Calculated properties

* Cu3ZnAl2 (space group Imma): SCAN+rVV10 density of states N(E) averaged over approximately E_F ± 0.4 eV 0.179 states/eV per atom
* ScZrP2 (space group R-3m): GGA-PBEsol density of states N(E) averaged over approximately E_F ± 0.4 eV 0.355 states/eV per atom